Simulation summary

We ran r2SCAN molecular dynamics on the recoil ejection of Cu from the surface of clean (100) surface of copper (single trajectory, 6.872 eV given to the Cu atom on top of the slab (8 Cu-Cu bonds to the surface), directed 25° off the outward normal along a random unobstructed azimuth, 1.01 nm² lateral cell, 0 K) (remark: may be off, as the trajectory didn't conserve energy well) and found that its rise of the Cu (at 12.98 fs) is 0.53 Å, its rise of the Cu (at 25.57 fs) is 1.02 Å, its rise of the Cu (at 38.93 fs) is 1.50 Å, its rise of the Cu (at 55.57 fs) is 2.05 Å, its rise of the Cu (at 73.52 fs) is 2.57 Å and its rise of the Cu (at 92.99 fs) is 3.05 Å.